DFT results

compound; space group; method; Debye temperature (elastic) [K]; experiment
HfNiSi₃Zr; Amm2; HSE; 381.4; -
CaN₄P₂; Cc; GGA-PBEsol; 659.2; -
SrF2; Pnma; GGA-PBEsol; 316.8; SrF2 (cubic, Fm-3m): Debye temperature = 378 K (single crystal)
CaO₄Ra₃; Cmmm; GGA-PBEsol; 246.8; -
Al₇Ru; Pmmm; GGA-PBEsol; 470.9; -
ordered Mg₀.₄Zn₀.₆Se₀.₆S₀.₄; Cm; MACE-MPA-0+D3(BJ) (machine-learned potential); 281.8; -
GeMg₃N₃; R-3; GGA-PBEsol; 574.7; -
AsIn₅NP₃; Imm2; GGA-PBEsol; 281.8; -
BeCd3Se4; I-42m; N12; 232.8; -
Sc2ZnSnN4; Pm; GGA-PBEsol; 431.1; -
AlScZr₄; Cmmm; r²SCAN; 285.4; -
ordered Sn₀.₂₅Si₀.₇₅; P2/m; PET-OMAD-S (machine-learned potential); 362.7; -
ordered Mg₀.₂Cd₀.₈Se₀.₄Te₀.₆; R3m; GGA-PBEsol; 170.5; -
In4AlPAs4; Imm2; PET-OMAD-S (machine-learned potential); 258.4; -
La2PtCuZn4; Amm2; GGA-PBEsol; 234.6; -
CuIr; R-3m; GGA-PBEsol; 367.7; -